Computed values

r²SCAN+rVV10 predicts that ThCr2Si2-type BaRh2As2 has a crystallographic density D_x of 7.77 g/cm^3, a decomposition energy (negative if stable) of -100 meV per atom, a cohesive energy of the solid of 4.94 eV/atom and a D(E_F) of 0.62 per eV per atom.
GGA-PBE predicts that cubic BaAuBi (F-43m) has a magnetization M of 0.00 μB per atom.
r²SCAN gives trigonal Co4Zn (P3m1) a volume of 11.2 Å^3/atom.
r²SCAN gives a hydrogen interstitial in orthorhombic YPd (Cmcm) an E_b of one added H atom of 0.39 eV, a relaxation volume Ω_rel of an interstitial hydrogen atom of 0.2 Å^3 and a H-induced change in net cell magnetic moment (one atom added) of 0.00 μ_B.
HSE06+D3 gives trigonal TiBrCl (P-3m1) an E_form of -1.53 eV/atom.
GGA-PBE predicts that Cs2Pt4CdZn (Pmma) has a crystallographic density D_x of 8.43 g/cm^3, a decomposition energy (negative if stable) of 23 meV per atom, a cohesive energy of the solid of 3.43 eV/atom and a D(E_F) of 0.59 per eV per atom.
r²SCAN+rVV10 predicts that a neutral cadmium monovacancy in monoclinic Ca3CdS4 (C2/m) (μ_Cd at the Cd-rich limit) has a defect formation energy of 4.65 eV.
a learned potential, on slabs that it relaxed and DFT didn't gives t-barium tetrafluorostannate a mean surface energy γ of the equilibrium morphology (slabs relaxed by ML force field, not by DFT) of 0.20 J/m2, a surface area share of the dominant form in the equilibrium morphology (slabs relaxed by ML potential, not DFT) of 58 %, a Wulff shape flatness (MLIP-relaxed slabs, no DFT relaxation) of 4.14, an elongation of the Wulff construction from slabs optimized with a machine learning interatomic potential but not with DFT of 1 and a sphericity Ψ of the Wulff construction from slabs optimized with a machine-learned interatomic potential and not with DFT of 0.68.
r²SCAN predicts that Si: silicon with 1 B and 1 Si added, structure a98b33 has an E − E_initial of -0.45 eV.
r²SCAN+rVV10 predicts that tetragonal YPd2P2 (I4/mmm) has a magnetization M of 0.00 μB per atom.
r²SCAN+U ΔSCF, scaled to measurement gives orthorhombic LiSrBr3 (Pnma) an estimated lowest Eu²⁺ 4f→5d absorption energy of 3.16 eV.
VASP (PBEsol) predicts that InP containing 1×10¹⁵ cadmium atoms per cm³ and subjected to +0.53% strain has an E_bind of 36.9 meV, an rms radial extent of 2.77 nm and a freeze-out temperature T_f of 71.9 K.
r²SCAN gives monoclinic K3VMo3O13·2H2O (C2/m) a crystallographic density D_x of 3.41 g/cm^3, a decomposition energy (negative if stable) of 6 meV per atom and a cohesive energy of the solid of 4.93 eV/atom.
r²SCAN+rVV10 with independent particles and HSE06's gap predicts that cubic cesium hexabromostannate (gap: HSE06, wavelength: 589, thickness: 500) has a high-frequency dielectric constant ε_∞ in the independent-particle approximation of 3.58.
GGA-PBE predicts that cubic La3Ge (Pm-3m) has a crystallographic density D_x of 6.91 g/cm^3, a cohesive energy of the solid of 4.49 eV/atom and a D(E_F) of 1.37 per eV per atom.
r²SCAN+rVV10 gives NaBaSb (P63/mmc) a calculated energy gap of 0.60 eV.
rev-vdW-DF2 gives rhombohedral Tl2TiTeO6 (R3) an E_form of -1.67 eV/atom.
r²SCAN+rVV10 gives orthorhombic ThNi3Al2 (010) (Cmmm) (non-spin-polarized) an E_surf of 1.92 J/m2.
r²SCAN gives trigonal Tl2ZrF6 (P-3m1) an E_form of -3.15 eV/atom.
the study of a defect in HSE06 (on r²SCAN+rVV10's structures) gives interstitial H in Cu2Hg3Cl8 (R-3m) a HSE06 donor ionization energy of 0.24 eV, an E_A − E_VBM of the defect (HSE06) of 1.61 eV and a deepest defect level from the nearest band edge (HSE06) of 0.24 eV.
VASP (PBEsol with hybrid band edges) gives Ge, doped with 10^19.7 cm⁻³ Al, grown at 800 °C a log₁₀ of the free-hole density n_h in cm⁻³ of 19.70, a log10 of the solid solubility limit in atoms/cm³ of 20.35 and a supersaturation of the dopant of -0.359 eV.
r²SCAN predicts that orthorhombic NdPt (Cmcm) has an E_form of -1.26 eV/atom. Experimentally, NdPt (phase not stated) has a formation enthalpy of -208.8 kJ/mol (298 K, high temperature calorimetry).
HSE06, with the vacuum from r²SCAN+rVV10 predicts that β-copper(I) iodide (0001) (P-3m1) has a HSE06 ionisation potential (IP) of 5.42 eV and a hybrid-functional (HSE06) electron affinity at the most stable facet of 2.46 eV. In the lab, CuI (F-43m) shows an ionisation energy of 6 eV (photoemission threshold) and an electron affinity of 3 eV.
r²SCAN predicts that TiN: the TiN(001) surface with 1 N, 1 Si and 1 Ti added, structure db3aab has an E − E_initial of -0.48 eV.